Computed values

- Mg3Ni3MnO8 (space group C2/m): r²SCAN+U volume per atom 9.7 Å3/atom
- Sr2Au6Zn3 (space group R-3c): r2SCAN density 11.45 g/cm3, energy relative to competing phases -29 meV per atom, atomization energy per atom 3.19 eV/atom, DOS at E$_F$ 0.33 per eV per atom